{"compound": "second activated complex in the rupture of the Si–N bond of Si(OH)3–NHSi(OH)3 (a cluster mimicking silicon nitride) by H2PO4⁻ in aqueous medium", "system": "3 further explicit waters, etchant at 1 mol/L, associative path; at this point: Si-N breaks", "method": "ωB97M-V/SMD//B3LYP-D4", "Si-N Wiberg bond order (bond to the leaving group)": 0.15, "intrinsic atomic orbital charge on the central Si [e]": 1.90, "intrinsic atomic orbital charge on the leaving N [e]": -1.02}
{"compound": "first intermediate in the aqueous hydrolysis of the Si-N bond of Si(NH2)2(OH)-NHSiH3 (a cluster model of silicon nitride)", "system": "6 further explicit waters, in pure water, associative path; at this point: adduct", "method": "ωB97M-V/SMD//B3LYP-D4", "Si-N Wiberg bond order (bond to the leaving group)": 0.74, "intrinsic atomic orbital charge on the central Si [e]": 1.74, "intrinsic atomic orbital charge on the leaving N [e]": -1.19}
{"compound": "second intermediate in the aqueous cleavage of the Si-N bond of Si(OSiH3)2(NH2)-NHSiH3 (a cluster model of silicon oxynitride) by H2PO4⁻", "system": "3 further explicit waters, etchant at 1 mol/L, associative path; at this point: adduct", "method": "ωB97M-V/SMD//B3LYP-D4", "Si-N Wiberg bond order (bond to the leaving group)": 0.45, "intrinsic atomic orbital charge on the central Si [e]": 1.84, "intrinsic atomic orbital charge on the leaving N [e]": -0.95}
{"compound": "fourth transition state in the aqueous cleavage of the Si-N bond of Si(NH2)2(OH)-N(SiH3)2 (a cluster model of silicon nitride) by two HF", "system": "3 further explicit waters, etchant at 1 mol/L, its parts already together, associative path; at this point: 2 H transfers", "method": "ωB97M-V/SMD//B3LYP-D4", "Si-N Wiberg bond order (bond to the leaving group)": 0.46, "intrinsic atomic orbital charge on the central Si [e]": 1.84, "intrinsic atomic orbital charge on the leaving N [e]": -1.11}
{"compound": "fourth TS on the aqueous pathway for H3PO4-induced Si–N bond cleavage in the SiF3–NHSi(OH)3 cluster representing silicon nitride", "system": "3 further explicit waters, etchant at 1 mol/L, associative path; at this point: H transfer", "method": "ωB97M-V/SMD//B3LYP-D4", "Si-N Wiberg bond order (bond to the leaving group)": 0.42, "intrinsic atomic orbital charge on the central Si [e]": 1.94, "intrinsic atomic orbital charge on the leaving N [e]": -0.97}
{"compound": "second intermediate of Si–N bond scission in SiF3–NHSiH3 (silicon nitride cluster model) by F⁻ in aqueous solution", "system": "4 further explicit waters, etchant at 1 mol/L, associative path; at this point: adduct", "method": "ωB97M-V/SMD//B3LYP-D4", "Si-N Wiberg bond order (bond to the leaving group)": 0.61, "intrinsic atomic orbital charge on the central Si [e]": 1.94, "intrinsic atomic orbital charge on the leaving N [e]": -1.17, "Si-O Wiberg bond order (new bond)": 0.38}
{"compound": "the intermediate in the aqueous cleavage of the Si-N bond of Si(CH2SiH3)(OH)2-NHSiH3 (a cluster model of SiCN) by HF with H3PO4", "system": "3 further explicit waters, etchant at 1 mol/L, its parts already together, associative path; at this point: adduct", "method": "ωB97M-V/SMD//B3LYP-D4", "Si-N Wiberg bond order (bond to the leaving group)": 0.39, "intrinsic atomic orbital charge on the central Si [e]": 1.79, "intrinsic atomic orbital charge on the leaving N [e]": -0.94, "Si-F Wiberg bond order (new bond)": 0.51}
{"compound": "the first intermediate in the aqueous cleavage of the Si-N bond of SiF3-N(SiH3)2 (a cluster model of silicon nitride) by water", "system": "1 further explicit water, in pure water, associative path; at this point: adduct", "method": "ωB97M-V/SMD//B3LYP-D4", "Si-N Wiberg bond order (bond to the leaving group)": 0.75, "intrinsic atomic orbital charge on the central Si [e]": 1.99, "intrinsic atomic orbital charge on the leaving N [e]": -1.33, "Si-O Wiberg bond order (new bond)": 0.53}
{"compound": "second transition state in the aqueous cleavage of the Si-N bond of Si(CH3)2(NH2)-NHSiH3 (a cluster model of SiCN) by F⁻ with NH4⁺", "system": "3 further explicit waters, etchant at 1 mol/L, its parts already together, associative path; at this point: Si-N breaks", "method": "ωB97M-V/SMD//B3LYP-D4", "Si-N Wiberg bond order (bond to the leaving group)": 0.19, "intrinsic atomic orbital charge on the central Si [e]": 1.66, "intrinsic atomic orbital charge on the leaving N [e]": -0.99}
{"compound": "first intermediate in the aqueous cleavage of the Si-N bond of Si(OH)2F-NHSiH3 (a cluster model of silicon nitride) by OH⁻ with N(CH3)4⁺", "system": "3 further explicit waters, etchant at 1 mol/L, its parts already together, associative path; at this point: adduct", "method": "ωB97M-V/SMD//B3LYP-D4", "Si-N Wiberg bond order (bond to the leaving group)": 0.73, "intrinsic atomic orbital charge on the central Si [e]": 1.85, "intrinsic atomic orbital charge on the leaving N [e]": -1.18}
{"compound": "transition state 2 for aqueous-phase rupture of the Si–N bond by H₂O with NH3 assistance in a Si(NH2)(OH)2-NH2 cluster representing silicon nitride", "system": "3 further explicit waters, etchant at 1 mol/L, associative path; at this point: H transfer", "method": "ωB97M-V/SMD//B3LYP-D4", "Si-N Wiberg bond order (bond to the leaving group)": 0.36, "intrinsic atomic orbital charge on the central Si [e]": 1.78, "intrinsic atomic orbital charge on the leaving N [e]": -0.76}
{"compound": "fifth intermediate in the aqueous cleavage of the Si-N bond of Si(NH2)2F-N(SiH3)2 (a cluster model of silicon nitride) by H3PO4 with H3O⁺", "system": "3 further explicit waters, etchant at 1 mol/L, its parts already together, associative path; at this point: adduct", "method": "ωB97M-V/SMD//B3LYP-D4", "Si-N Wiberg bond order (bond to the leaving group)": 0.46, "intrinsic atomic orbital charge on the central Si [e]": 1.80, "intrinsic atomic orbital charge on the leaving N [e]": -1.09}
{"compound": "second activated complex in the rupture of the Si–N bond of Si(OH)3–NHSiH3 (a cluster mimicking silicon nitride) by OH⁻ in aqueous medium", "system": "4 further explicit waters, etchant at 1 mol/L, associative path; at this point: H transfer", "method": "ωB97M-V/SMD//B3LYP-D4", "Si-N Wiberg bond order (bond to the leaving group)": 0.49, "intrinsic atomic orbital charge on the central Si [e]": 1.82, "intrinsic atomic orbital charge on the leaving N [e]": -1.05}
{"compound": "second activated complex in the rupture of the Si–N bond of SiH(OH)2–NHSiH3 (a cluster mimicking silicon nitride) by H2F3⁻ in aqueous medium", "system": "3 further explicit waters, etchant at 1 mol/L, associative path; at this point: Si-N breaks", "method": "ωB97M-V/SMD//B3LYP-D4", "Si-N Wiberg bond order (bond to the leaving group)": 0.23, "intrinsic atomic orbital charge on the central Si [e]": 1.66, "intrinsic atomic orbital charge on the leaving N [e]": -0.98}
{"compound": "2nd intermediate of water cleaving the Si–N bond of SiF3–N(SiH3)2 (cluster model, silicon nitride) in aqueous solution", "system": "no further explicit waters, etchant at 1 mol/L, associative path; at this point: adduct", "method": "ωB97M-V/SMD//B3LYP-D4", "Si-N Wiberg bond order (bond to the leaving group)": 0.41, "intrinsic atomic orbital charge on the central Si [e]": 2.01, "intrinsic atomic orbital charge on the leaving N [e]": -1.10, "Si-O Wiberg bond order (new bond)": 0.73}
{"compound": "the first transition state in the aqueous cleavage of the Si-N bond of Si(OPO(OH)2)(OH)2-NHSiH3 (a cluster model of nitride in phosphoric acid) by H2PO4⁻", "system": "3 further explicit waters, etchant at 1 mol/L, associative path; at this point: Si-O forms", "method": "ωB97M-V/SMD//B3LYP-D4", "Si-N Wiberg bond order (bond to the leaving group)": 0.54, "intrinsic atomic orbital charge on the central Si [e]": 1.89, "intrinsic atomic orbital charge on the leaving N [e]": -0.96, "Si-O Wiberg bond order (forming bond)": 0.15}
{"compound": "fifth intermediate in the aqueous cleavage of the Si-N bond of Si(OSiH3)2(NH2)-NHSiH3 (a cluster model of silicon oxynitride) by F⁻ with NH4⁺", "system": "3 further explicit waters, etchant at 1 mol/L, its parts already together, associative path; at this point: adduct", "method": "ωB97M-V/SMD//B3LYP-D4", "Si-N Wiberg bond order (bond to the leaving group)": 0.44, "intrinsic atomic orbital charge on the central Si [e]": 1.81, "intrinsic atomic orbital charge on the leaving N [e]": -0.93, "Si-F Wiberg bond order (new bond)": 0.47}
{"compound": "the second intermediate in the aqueous cleavage of the Si-N bond of SiF3-NHSi(CH3)3 (a cluster model of SiCN) by OH⁻", "system": "3 further explicit waters, etchant at 1 mol/L, associative path; at this point: adduct", "method": "ωB97M-V/SMD//B3LYP-D4", "Si-N Wiberg bond order (bond to the leaving group)": 0.46, "intrinsic atomic orbital charge on the central Si [e]": 1.98, "intrinsic atomic orbital charge on the leaving N [e]": -0.94, "Si-O Wiberg bond order (new bond)": 0.81}
{"compound": "second intermediate (Int2) in aqueous F⁻ cleavage of the Si-N bond in the SiF3-N(CH3)2 SiCN cluster model", "system": "3 further explicit waters, etchant at 1 mol/L, associative path; at this point: adduct", "method": "ωB97M-V/SMD//B3LYP-D4", "Si-N Wiberg bond order (bond to the leaving group)": 0.58, "intrinsic atomic orbital charge on the central Si [e]": 1.93, "intrinsic atomic orbital charge on the leaving N [e]": -0.66, "Si-O Wiberg bond order (new bond)": 0.35}
{"compound": "fifth transition state in the aqueous cleavage of the Si-N bond of Si(NH2)2(OH)-NHSiH3 (a cluster model of silicon nitride) by acid hydrolysis with H3O⁺", "system": "4 further explicit waters, etchant at 1 mol/L, associative path; at this point: 3 H transfers", "method": "ωB97M-V/SMD//B3LYP-D4", "Si-N Wiberg bond order (bond to the leaving group)": 0.59, "intrinsic atomic orbital charge on the central Si [e]": 1.76, "intrinsic atomic orbital charge on the leaving N [e]": -1.11}
{"compound": "fourth intermediate in the aqueous cleavage of the Si-N bond of Si(NH2)2(OH)-NHSiH3 (a cluster model of silicon nitride) by HF with acetic acid", "system": "3 further explicit waters, etchant at 1 mol/L, its parts already together, associative path; at this point: adduct", "method": "ωB97M-V/SMD//B3LYP-D4", "Si-N Wiberg bond order (bond to the leaving group)": 0.65, "intrinsic atomic orbital charge on the leaving N [e]": -1.19}
{"compound": "second intermediate of the SiF3–NHSi(NH2)3 cluster (modelling silicon nitride) during acid hydrolysis of its Si–N bond with H3O⁺ in water", "system": "3 further explicit waters, etchant at 1 mol/L, associative path; at this point: adduct", "method": "ωB97M-V/SMD//B3LYP-D4", "Si-N Wiberg bond order (bond to the leaving group)": 0.69, "intrinsic atomic orbital charge on the central Si [e]": 1.97, "intrinsic atomic orbital charge on the leaving N [e]": -1.19, "Si-O Wiberg bond order (new bond)": 0.68}
{"compound": "second intermediate in the aqueous cleavage of the Si-N bond of Si(OPO(OH)2)(OH)2-NHSiH3 (a cluster model of nitride in phosphoric acid) by HF with H3PO4", "system": "3 further explicit waters, etchant at 1 mol/L, its parts already together, associative path; at this point: adduct", "method": "ωB97M-V/SMD//B3LYP-D4", "Si-N Wiberg bond order (bond to the leaving group)": 0.42, "intrinsic atomic orbital charge on the central Si [e]": 1.84, "intrinsic atomic orbital charge on the leaving N [e]": -0.93, "Si-F Wiberg bond order (new bond)": 0.52}
{"compound": "the seventh transition state in the aqueous cleavage of the Si-N bond of SiF2-NH in the ring SiF2NH(SiH2NH)3 (a cluster model of silicon nitride) by water (helped by H3PO4)", "system": "3 further explicit waters, etchant at 1 mol/L, associative path; at this point: Si-O breaks", "method": "ωB97M-V/SMD//B3LYP-D4", "Si-N Wiberg bond order (bond to the leaving group)": 0.56, "intrinsic atomic orbital charge on the central Si [e]": 1.91, "intrinsic atomic orbital charge on the leaving N [e]": -0.96}
{"compound": "second transition state of the water-only wet etch step breaking the Si-N bond of the silicon nitride cluster Si(OH)3-NHSiH3", "system": "4 further explicit waters, in pure water, associative path; at this point: H transfer", "method": "ωB97M-V/SMD//B3LYP-D4", "Si-N Wiberg bond order (bond to the leaving group)": 0.41, "intrinsic atomic orbital charge on the central Si [e]": 1.83, "intrinsic atomic orbital charge on the leaving N [e]": -0.94}
{"compound": "Si(NH2)(OH)2-NH2 cluster (model of silicon nitride) at the second transition state of aqueous Si-N cleavage by HF with H3PO4", "system": "3 further explicit waters, etchant at 1 mol/L, its parts already together, associative path; at this point: Si-F forms and 2 H transfers", "method": "ωB97M-V/SMD//B3LYP-D4", "Si-N Wiberg bond order (bond to the leaving group)": 0.46, "intrinsic atomic orbital charge on the central Si [e]": 1.85, "intrinsic atomic orbital charge on the leaving N [e]": -0.76, "Si-F Wiberg bond order (forming bond)": 0.14}
{"compound": "first transition state in the aqueous cleavage of the Si-N bond of Si(CH3)(NH2)2-NHSiH3 (a cluster model of SiCN) by HF with HCl", "system": "3 further explicit waters, etchant at 1 mol/L, its parts already together, associative path; at this point: Si-F forms", "method": "ωB97M-V/SMD//B3LYP-D4", "Si-N Wiberg bond order (bond to the leaving group)": 0.92, "intrinsic atomic orbital charge on the central Si [e]": 1.70, "intrinsic atomic orbital charge on the leaving N [e]": -1.17, "Si-F Wiberg bond order (forming bond)": 0.07}
{"compound": "intermediate 3 for water attack on the Si–N bond of Si(NHSiH3)F2–NHSiH3 (model cluster for SiNₓ) with NH3 assistance, in water", "system": "3 further explicit waters, etchant at 1 mol/L, associative path; at this point: adduct", "method": "ωB97M-V/SMD//B3LYP-D4", "Si-N Wiberg bond order (bond to the leaving group)": 0.34, "intrinsic atomic orbital charge on the central Si [e]": 1.86, "intrinsic atomic orbital charge on the leaving N [e]": -0.94, "Si-O Wiberg bond order (new bond)": 0.86}
{"compound": "third intermediate in the aqueous cleavage of the Si-N bond of Si(OH)3-NHSiH3 (a cluster model of silicon nitride) by F⁻", "system": "4 further explicit waters, etchant at 1 mol/L, associative path; at this point: adduct", "method": "ωB97M-V/SMD//B3LYP-D4", "Si-N Wiberg bond order (bond to the leaving group)": 0.33, "intrinsic atomic orbital charge on the central Si [e]": 1.86, "intrinsic atomic orbital charge on the leaving N [e]": -0.94, "Si-F Wiberg bond order (new bond)": 0.50}
{"compound": "the second intermediate in the aqueous cleavage of the Si-N bond of Si(NHSiH3)2(NH2)-NH2 (a cluster model of silicon nitride) by H2PO4⁻", "system": "3 further explicit waters, etchant at 1 mol/L, associative path; at this point: adduct", "method": "ωB97M-V/SMD//B3LYP-D4", "Si-N Wiberg bond order (bond to the leaving group)": 0.39, "intrinsic atomic orbital charge on the central Si [e]": 1.71, "intrinsic atomic orbital charge on the leaving N [e]": -0.77, "Si-O Wiberg bond order (new bond)": 0.50}
{"compound": "TS-4 in the hydrolysis of SiCN in pure water, modelled as Si-N bond cleavage in the Si(NH2)3-N(CH3)SiH3 cluster", "system": "3 further explicit waters, in pure water, associative path; at this point: H transfer", "method": "ωB97M-V/SMD//B3LYP-D4", "Si-N Wiberg bond order (bond to the leaving group)": 0.51, "intrinsic atomic orbital charge on the central Si [e]": 1.70, "intrinsic atomic orbital charge on the leaving N [e]": -0.88}
{"compound": "first transition state in the aqueous cleavage of the Si-N bond of Si(NHSiH3)2(NH2)-NHSiH3 (a cluster model of silicon nitride) by F⁻ with NH4⁺", "system": "3 further explicit waters, etchant at 1 mol/L, its parts already together, associative path; at this point: Si-F forms", "method": "ωB97M-V/SMD//B3LYP-D4", "Si-N Wiberg bond order (bond to the leaving group)": 0.81, "intrinsic atomic orbital charge on the central Si [e]": 1.74, "intrinsic atomic orbital charge on the leaving N [e]": -1.17, "Si-F Wiberg bond order (forming bond)": 0.19}